First-principles data

* reaction Cu(dmap)* + H* → Cu* + Hdmap* on Al-terminated θ-CuAl2(001), Hdmap: 1-dimethylamino-2-propanol, dmap: 1-dimethylamino-2-propoxide: rev-vdW-DF2 (remark: the saddle is only one stage's, and another may be higher; DFT didn't follow the whole path) Cu-N distance in the transition state (breaking bond) 2.06 Å, O-H distance in the transition state (forming bond) 1.32 Å, magnitude of the transition state's imaginary frequency (rigid slab) 1214 cm-1, net Bader charge on the adsorbate in the transition state -0.99 e, zero-point correction to the forward barrier -0.08 eV
* reaction Cu(dmap)* → Cu* + dmap* on Cu(111), dmap: 1-dimethylamino-2-propoxide: rev-vdW-DF2 Cu-N distance in the transition state (breaking bond) 3.01 Å, magnitude of the transition state's imaginary frequency (rigid slab) 22 cm-1, net Bader charge on the adsorbate in the transition state -0.52 e, zero-point correction to the forward barrier -0.06 eV